bixbyite In2O3 (space group Ia-3), F on O's site next to a vacancy of In, on the In site with 6 O neighbours at a mean 2.19 Å, net spin 2 μB at charge +2 and 1 μB at charge +1 / HSE06 hybrid DFT (remark: the same atoms are lower as another defect; the host also self-traps holes; such energies were too low in their lab check) / E_opt (vertical), hole photoionization to the valence band from charge +2: 1.69 eV
HfO2 (space group Pca21), W on Hf's site, net spin 1 μB at charge -3 and 0 μB at charge -4 / DD-r2SCAN (remark: such values missed their lab check) / vertical photoionization energy for electron emission from charge state -4: 2.15 eV / vertical optical emission energy, defect to valence band, charge -4 before capture: 4.72 eV
HfZrO4 (space group Pc), Sc on Hf's site, net spin 2 μB at charge +1 and 1 μB at charge 0 / HISS (remark: the same atoms are lower as another defect; the host also self-traps holes; such values missed their lab check) / E_opt (vertical), hole photoionization to the valence band from charge +1: 2.46 eV